Calculated properties

1. DyRuAsO (P4/nmm): HSE06 computed energy band gap 0.00 eV